Calculated properties

HfMnC (P-62m) by TM -> D(E) averaged from about 0.2 eV below to about 0.2 eV above EF 0.469 states/eV per atom
Cs3RbK2Bi2 (P3m1) by PBEsol+D3(BJ) -> D(E) averaged from about 0.2 eV below to about 0.2 eV above EF 0.685 states/eV per atom
Ta2Nb5 (I4/mmm) by DFT (PBEsol) -> D(E) averaged from about 0.2 eV below to about 0.2 eV above EF 1.437 states/eV per atom
TaMn2Ga (P4/mmm), +1.2% (001) biaxial strain by vdW-DF-cx -> D(E) averaged from about 0.2 eV below to about 0.2 eV above EF 0.705 states/eV per atom, mean magnitude of the group velocity on the Fermi surface 2.323 10⁵ m/s, spin polarisation in the vicinity of the Fermi level -70.81 %, maximum spin magnetic moment on a single atom 1.181 Bohr magnetons